When Y on Hf's site next to a vacancy of O in monoclinic HfO2 (P21/c) (charge +1, on the O site with 3 Hf at 2.04 to 2.14 Å, atom: O with 2 Hf at 1.99 to 2.09 Å and 1 Y at 2.24 Å, 2.2 Å from the defect) is calculated with HSE06 ΔSCF on r²SCAN geometries (remark: such values missed their lab check), the O 1s XPS chemical shift vs. the equivalent site in the defect-free crystal is 0.19 eV and the ΔE_B(O 1s) relative to the perfect-crystal O site average is -0.07 eV. When an O atom (bonded to 2 Zn at 1.97 to 2.04 Å, 1 Hf at 2.09 Å and 1 In at 2.17 Å; 2.1 Å from the defect's centre; 1.2 Å into the amorphous In3GaZn2O8 from the interface) at an O vacancy with added NH (charge +6; 0.7 Å into the amorphous In3GaZn2O8 from the interface) in a stack of amorphous HfO2 on amorphous In3GaZn2O8 is calculated with HSE06 ΔSCF (remark: atoms' shifts narrowly missed their lab check; one small model of the interface; includes a wider rearrangement of the stack; atoms move off their sites; the passivant doesn't stay bonded at the defect; a lower structure may be missing), the ΔE_B(O 1s) referenced to the average line position inside the a-In3GaZn2O8 layer without the defect is 0.44 eV. When an O atom (neighbours Ga at 2.00 Å (which has 5 O), In at 2.03 Å (5 O), In at 2.22 Å (6 O); 2.71 Å from the defect) at an O vacancy (charge 0; the missing O was bonded to 2 In and 1 Ga; nearest metals In at 1.7 Å, Ga at 1.9 Å, In at 2.4 Å, In at 3.4 Å and In at 3.4 Å) in amorphous In-Ga-O with In:Ga = 2:1 is calculated with LAK ΔSCF on r²SCAN geometries (remark: not checked against measurements; a learned potential made the glass; it may ionize in a larger cell), the O 1s core-level shift (CLS) from the mean O binding energy in the pristine film is -0.53 eV. We ran PBEsol ΔSCF on HSE06 geometries on an O atom (bonded to 2 Si at 1.63 to 1.65 Å with an angle of 137°; 2.5 Å from the defect's centre; at the Si0.75Ge0.25/SiO2 interface at the channel's lower face) at interstitial H (charge -1; 1.3 Å into the amorphous SiO2 from the Si0.75Ge0.25/SiO2 interface at the channel's lower face) in a stack of HfO2/SiO2 on Si0.75Ge0.25(001) strained to Si (remark: atoms' shifts narrowly missed their lab check; one small model of the interface; the alloy is an ordered stand-in) and found that its O 1s core-level shift (CLS) referenced to the mean binding energy within the a-SiO2 on the channel's upper side in the absence of the defect is -1.49 eV, its initial-state part of the O 1s shift relative to the mean line inside the amorphous SiO2 on the channel's upper face without the defect is -0.46 eV and its final-state effect on the O 1s core-level shift relative to the mean O 1s line of pristine amorphous SiO2 on the channel's upper face is -1.03 eV. We ran r²SCAN ΔSCF on an O atom (neighbours In at 2.10 Å (which has 6 O), In at 2.15 Å (5 O), In at 2.29 Å (5 O), In at 2.42 Å (6 O)) in amorphous In-Zn oxide (In:Zn = 5:1) (defect-free, quenched sample 5) (remark: not checked against measurements; a learned potential made the glass) and found that its O 1s core-level shift (CLS) from the mean O binding energy in the pristine film is 0.21 eV. When an O atom (neighbours Ga at 1.81 Å (which has 4 O), Zn at 1.92 Å (4 O), Ga at 1.95 Å (5 O)) in amorphous Ga-Zn-O with Ga:Zn = 1:1 (defect-free, melt-quenched sample 4) is calculated with HSE06 ΔSCF on r²SCAN geometries (remark: not checked against measurements; a learned potential made the glass), the O 1s core-level shift (CLS) from the mean O binding energy in the pristine film is 0.00 eV. We ran LAK ΔSCF on r²SCAN geometries on an O atom (neighbours Ga at 1.88 Å (which has 4 O), Ga at 1.95 Å (5 O), In at 2.18 Å (6 O), Zn at 2.22 Å (5 O); 3.56 Å from the defect) at interstitial H (charge -1; as H on metal; nearest metals Ga at 1.6 Å, Zn at 1.8 Å, Ga at 2.9 Å, Ga at 3.2 Å and In at 3.4 Å) in a-In–Ga–Zn–O with cation ratio In:Ga:Zn = 3:2:1 (remark: not checked against measurements; a learned potential made the glass; usually not the lowest form at this charge; without the cell's charged background, about 0.2 eV higher per unit of positive charge) and found that its O 1s core-level shift (CLS) from the mean O binding energy in the pristine film is 0.24 eV. We ran LAK ΔSCF on r²SCAN geometries on an O atom (neighbours Zn at 1.95 Å (which has 4 O), Zn at 1.97 Å (4 O), In at 2.09 Å (6 O), In at 2.47 Å (5 O); 2.95 Å from the defect) at an O vacancy holding one H (charge +1; as H on metal; the missing O was bonded to 1 In and 2 Zn; nearest metals Zn at 1.7 Å, Zn at 1.9 Å, In at 2.2 Å, Zn at 3.3 Å and Zn at 3.5 Å) in amorphous In-Zn-O with In:Zn = 1:1 (remark: not checked against measurements; a learned potential made the glass; without the cell's charged background, about 0.2 eV higher per unit of positive charge) and found that its O 1s core-level shift (CLS) from the mean O binding energy in the pristine film is 0.08 eV.